1. LaSeCl(100) slab (Pnma), 11.3-Å-thick slab: DFT-r2SCAN E_vac − E_VBM 5.97 eV
2. SnPbSSe (Pm), two-dimensional crystal, layer count 1: DFT-HSE06 (remark: doubtful) E_vac − E_VBM 5.27 eV
3. NaHS (R3m), (11-20) surface, 19.9 Å film: DFT (LDA) E_vac − E_VBM 5.62 eV
4. Ga2SSe2(010) slab (Cm), 9.4-Å-thick slab: HSE12s E_vac − E_VBM 6.43 eV
5. ordered LiTe0.5S1.5(001) slab (P21/c), 11.5-Å-thick slab: DFT-r2SCAN E_vac − E_VBM 5.67 eV
6. CuSrAs, thin (11-20)-oriented layer, thickness ≈ 8 Å, indices referred to the ordered cell: DFT (LDA) E_vac − E_VBM 3.55 eV
7. Ga4AlPSb4 (R3m), (11-20) surface, 6.4 Å film: DFT-PBEsol E_vac − E_VBM 4.82 eV
8. Li6NCl3 (P-3m1), (11-20) surface, 5.4 Å film: DFT-HSE06 E_vac − E_VBM 3.90 eV
9. ZrTl2F6(10-10) slab (P-3m1), 21.0-Å-thick slab: DFT-PBEsol E_vac − E_VBM 7.20 eV
10. Zn3Mg2S4Se(010) slab (Cm), 7.8-Å-thick slab: DFT-HSE06 E_vac − E_VBM 6.83 eV
11. ordered WSe1.5Te0.5, S_Se (site 1 of 3) in a sheet, with 16.7% sulfur: DFT (LDA) (remark: doubtful) E_vac − E_VBM 5.39 eV
12. CdCa2I6 (C2/m), two-dimensional crystal, 2L: TASK E_vac − E_VBM 7.12 eV